DFT results

Task: estimate the r²SCAN+rVV10 result for SrFe2P2 (I4/mmm).
Answer: magnetization M 0.00 μB/atom

Task: estimate the r²SCAN+rVV10 result for monoclinic NaGeTaO₅ (#15).
Answer: magnetization M 0.00 μB/atom

Task: estimate the optB86b-vdW result for rhombohedral LaReN₃ (#167).
Answer: magnetization M 0.00 μB/atom

Q: What does HSE06+D3 give for orthorhombic Sb₄Se₃S₃ (#26)?
A: The magnetization M is 0.00 μB/atom.

Task: estimate the r²SCAN+rVV10 result for trigonal CsNaAg₂Te₂ (#164).
Answer: magnetization M 0.00 μB/atom

Q: What does r²SCAN give for orthorhombic Fe₂CoB₂ (#65)?
A: The magnetization M is 1.32 μB/atom.

Q: What does r²SCAN give for orthorhombic gadolinium tungstate (#60) (remark: the magnetic order is undecided)?
A: The magnetization M is 0.00 μB/atom.

Task: estimate the r²SCAN+rVV10 result for cubic In₃GaSb₄ (#215).
Answer: magnetization M 0.00 μB/atom

Q: What does r²SCAN give for orthorhombic TiNi₂Cu (#59)?
A: The magnetization M is 0.00 μB/atom.

Task: estimate the r²SCAN+rVV10 result for trigonal Pd₂₅Ge₉ (#147).
Answer: magnetization M 0.00 μB/atom

Task: estimate the r²SCAN result for tetragonal BaCu₆P₂ (#123).
Answer: magnetization M 0.00 μB/atom

Task: estimate the rev-vdW-DF2 result for orthorhombic YPo₃ (#63).
Answer: magnetization M 0.00 μB/atom